Compound; Space group; Method; Remark; E_f [eV/atom]
lithium tantalum niobium oxide (Li2TaNbO6); Imm2, no. 44; RPA@r²SCAN; -; -2.70
Ru-Ni-Cu-Ga compound RuNiCuGa; F-43m, no. 216; DFT-PBEsol; -; -0.09
Ti4PSb3; Cmmm; PET-OMat-S (machine-learned potential); -; -0.55
cadmium lutetium nitride (CdLu3N); Pm-3m, no. 221; MACE-MPA-0 (machine-learned potential); -; -0.92
Na2Ag2Br3I; P4/mmm, no. 123; DFT (r2SCAN); -; -1.14
magnesium cadmium zinc selenide (MgCd2Zn5Se8); P3m1, no. 156; DFT (r2SCAN); -; -0.88
gamma′-tetranickel nitride; -; DFT (r2SCAN); -; 0.09
Mg2Zn6S5Se3; P3m1, no. 156; PET-OMat-S (machine-learned potential); -; -0.90
CmNi2; Fd-3m; DFT (r2SCAN); not the ground state; -0.38
Rb2MgCl2Br2; I4/mmm, no. 139; hybrid DFT (HSE06); -; -1.97
In2GaAlAs3P; Cm, no. 8; r²SCAN+D3(BJ); -; -0.44
La-Lu-Pt compound LaLuPt2; Amm2, no. 38; BEEF-vdW; -; -1.19
Zn-Pt-In compound ZnPt2In; Cmcm, no. 63; DFT (r2SCAN); -; -0.53
Sc-Pt-Pd-In compound ScPtPdIn; F-43m, no. 216; r²SCAN+rVV10; -; -0.99
Sb3AlAs4; P3m1, no. 156; DFT-PBEsol; -; 0.08
WSeCl4; P-1, no. 2; r²SCAN+D3(BJ); -; -0.97
Sr2CaBN3; P4/mmm, no. 123; hybrid DFT (HSE06); -; -0.99
scheelite-type yttrium orthovanadate; -; DFT (LDA); -; -3.34
KB2TaO6; R-3, no. 148; SevenNet-l3i5 (machine-learned potential); -; -2.59
L10 MnNi; P4/mmm, no. 123; MS2; -; -0.18
Cd2Hg2SSe3; P3m1, no. 156; DFT (r2SCAN); -; -0.50
Zn3CdIn2P2N8; P1, no. 1; DFT (r2SCAN); -; -0.38
Ba-Ru-Ga compound BaRuGa3; I4mm, no. 107; optB88-vdW; doubtful: it includes the strain energy of another functional's geometry; -0.32
KAuS3; C2/c; mBEEF; -; -0.57